With r2SCAN+rVV10, we obtain for PtLa$_8$Se$_4$S$_3$ (R-3m) (remark: metallic, and in good metals electrons carry most of the heat) a bulk modulus divided by modulus of rigidity of 1.98, a speed of sound (longitudinal) of 4.41 km/s, a transverse wave speed c$_T$ of 2.42 km/s, a Debye-averaged speed of sound of 2.70 km/s, a Debye temperature of 268 K and a minimum lattice thermal conductivity of 0.57 W/(m K). Calculations on BiI$_3$ (bismuth iodide) (P-31m) with r2SCAN+rVV10 yield a bulk modulus divided by modulus of rigidity of 1.81, a speed of sound (longitudinal) of 1.88 km/s, a transverse wave speed c$_T$ of 1.06 km/s, a Debye-averaged speed of sound of 1.18 km/s, a Debye temperature of 100 K and a minimum lattice thermal conductivity of 0.18 W/(m K). Calculations on intermetallic LaRhBi (P-62m) with r2SCAN meta-GGA (remark: metallic, and in good metals electrons carry most of the heat) yield a bulk modulus divided by modulus of rigidity of 2.83, a speed of sound (longitudinal) of 3.63 km/s, a transverse wave speed c$_T$ of 1.78 km/s, a Debye-averaged speed of sound of 2.00 km/s, a Debye temperature of 206 K and a minimum lattice thermal conductivity of 0.48 W/(m K). With r2SCAN meta-GGA, we obtain for HoHP4O12 (P21/c) a bulk modulus divided by modulus of rigidity of 1.23, a speed of sound (longitudinal) of 4.80 km/s, a transverse wave speed c$_T$ of 3.00 km/s, a Debye-averaged speed of sound of 3.30 km/s, a Debye temperature of 421 K and a minimum lattice thermal conductivity of 1.1 W/(m K). Calculations on intermetallic Ca$_3$Ga$_2$Al$_3$ (P6$_3$/mmc) with r2SCAN meta-GGA (remark: metallic, and in good metals electrons carry most of the heat) yield a bulk modulus divided by modulus of rigidity of 1.53, a speed of sound (longitudinal) of 5.61 km/s, a transverse wave speed c$_T$ of 3.32 km/s, a Debye-averaged speed of sound of 3.68 km/s, a Debye temperature of 387 K and a minimum lattice thermal conductivity of 0.85 W/(m K). Calculations on Rb$_3$K$_2$InBr$_6$ (rubidium potassium indium bromide) (C2/m) with r2SCAN+rVV10 yield a bulk modulus divided by modulus of rigidity of 2.30, a speed of sound (longitudinal) of 2.82 km/s, a transverse wave speed c$_T$ of 1.48 km/s, a Debye-averaged speed of sound of 1.66 km/s, a Debye temperature of 147 K and a minimum lattice thermal conductivity of 0.29 W/(m K). Calculations on PdPtAu6 (P4/mmm) with r2SCAN meta-GGA (remark: metallic, and in good metals electrons carry most of the heat) yield a bulk modulus divided by modulus of rigidity of 7.59, a speed of sound (longitudinal) of 3.30 km/s, a transverse wave speed c$_T$ of 1.10 km/s, a Debye-averaged speed of sound of 1.26 km/s, a Debye temperature of 146 K and a minimum lattice thermal conductivity of 0.47 W/(m K). Calculations on intermetallic Sr$_2$LaCu$_6$ (P6/mmm) with r2SCAN meta-GGA (remark: metallic, and in good metals electrons carry most of the heat) yield a bulk modulus divided by modulus of rigidity of 2.84, a speed of sound (longitudinal) of 3.74 km/s, a transverse wave speed c$_T$ of 1.83 km/s, a Debye-averaged speed of sound of 2.06 km/s, a Debye temperature of 220 K and a minimum lattice thermal conductivity of 0.53 W/(m K). With r2SCAN meta-GGA, we obtain for Au4Zn3Ga (I4/mmm) (remark: metallic, and in good metals electrons carry most of the heat) a bulk modulus divided by modulus of rigidity of 7.62, a speed of sound (longitudinal) of 3.31 km/s, a transverse wave speed c$_T$ of 1.11 km/s, a Debye-averaged speed of sound of 1.26 km/s, a Debye temperature of 149 K and a minimum lattice thermal conductivity of 0.49 W/(m K). Calculations on Ce$_3$TiSb$_5$ (cerium titanium antimonide) (P6$_3$/mcm) with r2SCAN+rVV10 (remark: metallic, and in good metals electrons carry most of the heat) yield a bulk modulus divided by modulus of rigidity of 1.66, a speed of sound (longitudinal) of 3.96 km/s, a transverse wave speed c$_T$ of 2.29 km/s, a Debye-averaged speed of sound of 2.54 km/s, a Debye temperature of 254 K and a minimum lattice thermal conductivity of 0.53 W/(m K). With r2SCAN meta-GGA, we obtain for CuSeO4·H2O (P-1) a bulk modulus divided by modulus of rigidity of 1.61, a speed of sound (longitudinal) of 4.43 km/s, a transverse wave speed c$_T$ of 2.58 km/s, a Debye-averaged speed of sound of 2.87 km/s, a Debye temperature of 387 K and a minimum lattice thermal conductivity of 1.1 W/(m K). With r2SCAN meta-GGA, we obtain for Ca$_2$ZnF$_6$ (calcium zinc fluoride) (P2$_1$/c) a bulk modulus divided by modulus of rigidity of 1.59, a speed of sound (longitudinal) of 4.48 km/s, a transverse wave speed c$_T$ of 2.62 km/s, a Debye-averaged speed of sound of 2.91 km/s, a Debye temperature of 361 K and a minimum lattice thermal conductivity of 0.94 W/(m K). Calculations on intermetallic Ti$_3$FePd$_{12}$ (P4/mmm) with r2SCAN meta-GGA (remark: metallic, and in good metals electrons carry most of the heat) yield a bulk modulus divided by modulus of rigidity of 2.12, a speed of sound (longitudinal) of 5.50 km/s, a transverse wave speed c$_T$ of 2.96 km/s, a Debye-averaged speed of sound of 3.30 km/s, a Debye temperature of 402 K and a minimum lattice thermal conductivity of 1.1 W/(m K). With r2SCAN meta-GGA, we obtain for intermetallic Hf$_3$Fe$_4$Al (P4/mmm) (remark: metallic, and in good metals electrons carry most of the heat) a bulk modulus divided by modulus of rigidity of 1.95, a speed of sound (longitudinal) of 4.85 km/s, a transverse wave speed c$_T$ of 2.67 km/s, a Debye-averaged speed of sound of 2.98 km/s, a Debye temperature of 360 K and a minimum lattice thermal conductivity of 0.93 W/(m K). With r2SCAN meta-GGA, we obtain for LiFe6Ge4 (R-3m) (remark: metallic, and in good metals electrons carry most of the heat) a bulk modulus divided by modulus of rigidity of 1.84, a speed of sound (longitudinal) of 5.45 km/s, a transverse wave speed c$_T$ of 3.06 km/s, a Debye-averaged speed of sound of 3.40 km/s, a Debye temperature of 429 K and a minimum lattice thermal conductivity of 1.2 W/(m K). Calculations on intermetallic Zr$_2$NiAl (P-1) with r2SCAN meta-GGA (remark: metallic, and in good metals electrons carry most of the heat) yield a bulk modulus divided by modulus of rigidity of 3.03, a speed of sound (longitudinal) of 5.35 km/s, a transverse wave speed c$_T$ of 2.56 km/s, a Debye-averaged speed of sound of 2.88 km/s, a Debye temperature of 328 K and a minimum lattice thermal conductivity of 0.85 W/(m K). With r2SCAN meta-GGA, we obtain for PtAgAsO$_6$ (P-31c) a bulk modulus divided by modulus of rigidity of 3.42, a speed of sound (longitudinal) of 4.68 km/s, a transverse wave speed c$_T$ of 2.15 km/s, a Debye-averaged speed of sound of 2.42 km/s, a Debye temperature of 321 K and a minimum lattice thermal conductivity of 0.99 W/(m K). Calculations on Co$_2$YGeC (Cmcm) with r2SCAN meta-GGA (remark: metallic, and in good metals electrons carry most of the heat) yield a bulk modulus divided by modulus of rigidity of 1.76, a speed of sound (longitudinal) of 6.11 km/s, a transverse wave speed c$_T$ of 3.48 km/s, a Debye-averaged speed of sound of 3.86 km/s, a Debye temperature of 483 K and a minimum lattice thermal conductivity of 1.3 W/(m K). With r2SCAN+rVV10, we obtain for KTcCl$_3$ (potassium technetium chloride) (C2/c) a bulk modulus divided by modulus of rigidity of 1.91, a speed of sound (longitudinal) of 3.37 km/s, a transverse wave speed c$_T$ of 1.87 km/s, a Debye-averaged speed of sound of 2.08 km/s, a Debye temperature of 213 K and a minimum lattice thermal conductivity of 0.47 W/(m K). Calculations on Li$_3$BS$_3$ (Pnma) with r2SCAN meta-GGA yield a bulk modulus divided by modulus of rigidity of 2.11, a speed of sound (longitudinal) of 5.22 km/s, a transverse wave speed c$_T$ of 2.81 km/s, a Debye-averaged speed of sound of 3.14 km/s, a Debye temperature of 356 K and a minimum lattice thermal conductivity of 0.88 W/(m K). Calculations on intermetallic SrPt$_3$Al$_5$ (Cmcm) with r2SCAN meta-GGA (remark: metallic, and in good metals electrons carry most of the heat) yield a bulk modulus divided by modulus of rigidity of 2.47, a speed of sound (longitudinal) of 4.67 km/s, a transverse wave speed c$_T$ of 2.40 km/s, a Debye-averaged speed of sound of 2.68 km/s, a Debye temperature of 301 K and a minimum lattice thermal conductivity of 0.75 W/(m K). Calculations on intermetallic Ti$_6$AuZn (Pm-3) with r2SCAN meta-GGA (remark: metallic, and in good metals electrons carry most of the heat) yield a bulk modulus divided by modulus of rigidity of 1.89, a speed of sound (longitudinal) of 5.61 km/s, a transverse wave speed c$_T$ of 3.13 km/s, a Debye-averaged speed of sound of 3.48 km/s, a Debye temperature of 409 K and a minimum lattice thermal conductivity of 1.0 W/(m K). With r2SCAN meta-GGA, we obtain for intermetallic NbMo$_2$Cr (F-43m) (remark: metallic, and in good metals electrons carry most of the heat) a bulk modulus divided by modulus of rigidity of 2.40, a speed of sound (longitudinal) of 6.08 km/s, a transverse wave speed c$_T$ of 3.15 km/s, a Debye-averaged speed of sound of 3.53 km/s, a Debye temperature of 423 K and a minimum lattice thermal conductivity of 1.1 W/(m K). With r2SCAN meta-GGA, we obtain for CuCrZrS$_4$ (copper chromium zirconium sulfide) (Cm) a bulk modulus divided by modulus of rigidity of 2.14, a speed of sound (longitudinal) of 5.09 km/s, a transverse wave speed c$_T$ of 2.73 km/s, a Debye-averaged speed of sound of 3.05 km/s, a Debye temperature of 336 K and a minimum lattice thermal conductivity of 0.80 W/(m K).